Calculated properties

Compound & System & Theory & Remark & Result \\
\hline
MoNCl$_4$(a) + H(a) → MoNCl$_3$(a) + HCl(a) step on a β-Mo$_2$N(001) slab with both Mo and N in the terminating layer & - & rev-vdW-DF2 & the saddle is only one stage's, and another may be higher; DFT didn't follow the whole path; the saddle is mainly another motion than the bond's breaking & Mo-Cl distance in the transition state (breaking bond) 2.75 Å; Cl-H distance in the transition state (forming bond) 1.35 Å; magnitude of the transition state's imaginary frequency (rigid slab) 221 cm-1; net Bader charge on the adsorbate in the transition state -1.97 e; zero-point correction to the forward barrier 0.00 eV \\
dissociation of adsorbed MoO$_2$Cl$_2$ into adsorbed MoO$_2$Cl and Cl on NH-precovered Mo(110) (7.1 NH per nm²) & 1.12 nm² cell & rev-vdW-DF2 & the layer has a lower arrangement that the search missed; the layer rearranges into a higher form than its reference, and a lower one may exist; the search may have missed a lower arrangement of the layer & Mo-Cl distance in the transition state (breaking bond) 3.07 Å; magnitude of the transition state's imaginary frequency (rigid slab) 97 cm-1; net Bader charge on the adsorbate in the transition state -2.36 e; zero-point correction to the forward barrier -0.02 eV \\